DFT results

When Np3ThO4Se4 [I4mm] is calculated with PBEsol, the density is 10.61 g/cm³, the mean distance to the nearest neighbour is 2.531 Å, the lattice constant a is 5.467 Å, the lattice constant c is 13.85 Å, the mean distance from Np to its 4 nearest neighbours is 2.293 Å and the mean distance from Th to its 4 nearest neighbours is 2.380 Å.

When a two-dimensional structure of ordered WS1.5Te0.5 [P2/m] (1 layer) is calculated with TASK (remark: doubtful), the ionization energy is 4.79 eV.

We ran PBEsol on RhRuSrSi2 [I-4m2] (remark: without LO-TO splitting) and found that its top optical phonon is 383 cm-1.

We ran HISS on W_Ta in NbTaSi3C5 [P3m1] (1 in 4) and found that its density of states within about 0.4 eV of the Fermi level is 0.217 states/eV per atom.

When SnCd6Si5P9As3 [P1] (middle pair) is calculated with HISS (remark: doubtful: it includes the strain energy of another functional's geometry), the interaction energy of the pair (negative for attraction) is -0.077 eV.

We ran PET-OMat-S (machine-learned potential) on the (100) surface of LuMn2Ge2 [I4/mmm] (7.7 Å film) and found that its surface energy is 1.60 J/m2.

We ran LDA on the (11-20) face of Cu2YMg2Ge2 [R-3m] (4.2 Å film) and found that its density of states within about 0.2 eV of the Fermi level is 0.534 states/eV per atom.

When the (110) face of Sc2NO [C2/c] (9.5 Å film) is calculated with r²SCAN+rVV10, the work function is 3.42 eV.

When Mg3RuPd2Sn3 [P-62m] is calculated with vdW-DF2 (remark: doubtful), the density of states within about 0.2 eV of the Fermi level is 0.491 states/eV per atom.

We ran rev-vdW-DF2 on a neutral Te vacancy (site 2 of 4) in Sn2Ge3SeTe4 [Cm] (30-atom cell, from the pure elements) (remark: doubtful: it includes the strain energy of another functional's geometry) and found that its defect formation energy is 2.28 eV.

We ran r²SCAN on the (111) face of Tl3Eu [Pm-3m] (8.2 Å film) and found that its surface energy is 0.55 J/m2.

We ran PBEsol on Ni2Se3 [R-3c] and found that its density of states within about 0.4 eV of the Fermi level is 0.593 states/eV per atom, its shear modulus (Hill average) is 33.33 GPa, its Young's modulus (Hill average) is 91.00 GPa, its elastic constant C11 is 179.6 GPa, its elastic constant C12 is 86.73 GPa and its elastic constant C13 is 99.27 GPa.

We ran r²SCAN on the (110) surface of CoPt2Pd [P4/mmm] (3.8 Å film) and found that its density of states within about 0.2 eV of the Fermi level is 1.081 states/eV per atom and its largest spin moment on one atom is 2.357 μB.

When BaAgCuSe2 [Cmme] is calculated with MACE-MPA-0 (machine-learned potential), the volume is 25.6 Å³/atom.

We ran PET-OMAD-S+D3(BJ) (machine-learned potential) on Bi4Se3S5 [Cm] and found that its energy of formation is -0.41 eV/atom.

We ran HSE06 on F_O (3-fold site) in AlLiSi2O6 [C222] (1 in 18) and found that its calculated widest gap near the Fermi level is 6.260 eV and its calculated gap between filled and empty levels is 0.000 eV.

When the (100) surface of CaMnSb2 [P4/nmm] (10.7 Å film) is calculated with HISS (remark: not the ground state), the calculated band gap is 0.00 eV.

We ran MS-PBEl on Bi_Ta in AlCo2Ta [Fm-3m] (1 in 8) (remark: doubtful: it includes the strain energy of another functional's geometry) and found that its substitution energy is 3.15 eV.

We ran HSE06 on the (010) face of Te [P212121] (4.2 Å film) and found that its ionization energy is 5.15 eV. Experiment gives Te (P3121) an ionisation energy of 4.9 eV (sum of gap and electron affinity).

When the (0001) surface of Co2GaGe2 [P-3m1] (4.7 Å film) is calculated with HSE06, the work function is 5.00 eV.

We ran HSE06 on Ag_Li in LiH2AsOF6 [Imma] (1 in 4) and found that its substitution energy is 3.90 eV.

We ran PBEsol on Al3IrFe2 [P4/mmm] and found that its lowest optical phonon at the zone centre (negative if imaginary) is 128.1 cm⁻¹.

We ran PBEsol on the (101) face of ZnMn2Zr3 [P4/mmm] (9.1 Å film) and found that its work function is 3.60 eV.

When the (110) face of AuTiZr2 [P4/mmm] (8.8 Å film) is calculated with r²SCAN, the surface energy is 1.67 J/m2.

We ran SevenNet-0 (machine-learned potential) on Ru2CaS5O [Cm] and found that its energy of formation is -0.70 eV/atom.

When Ti_Mo^× (site 2 of 2) in Ti2SiMoC4 [P3m1] (48-atom cell, from the pure elements) is calculated with LDA (remark: doubtful: it includes the strain energy of another functional's geometry), the defect formation energy is -1.41 eV.

We ran PET-OMat-S (machine-learned potential) on MgCu2SiSe3Te [Cm] and found that its volume is 23.8 Å³/atom.

When Br_O (site 1 of 4) in Sn2Sr3O7 [Cmcm] (1 in 28) is calculated with AM05, the calculated widest gap near the Fermi level is 1.891 eV and the calculated gap between filled and empty levels is 0.000 eV.

When the (11-20) surface of Hg2Zn2S3Te [P3m1] (6.1 Å film) is calculated with HISS, the electron affinity is 3.68 eV.

When PdRb2Br2ClI [Amm2] is calculated with r²SCAN, the shear modulus (Hill average) is 6.69 GPa, the Young's modulus (Hill average) is 16.78 GPa, the energy of mixing from Rb2PdCl3I and Rb2PdBr3I in the Amm2 structure is 1.587 meV/atom, the Poisson's ratio (Hill average) is 0.254, the longitudinal speed of sound in a polycrystal is 2.336 km/s and the transverse speed of sound in a polycrystal is 1.341 km/s.

We ran BEEF-vdW on the (10-10) face of Sn6CuCo [R-3] (8.8 Å film) and found that its work function is 4.31 eV.

When a neutral O interstitial in Ba3FeBi2O9 [P-3m1] (30-atom cell) is calculated with r²SCAN, the largest shift of a host atom is 0.800 Å.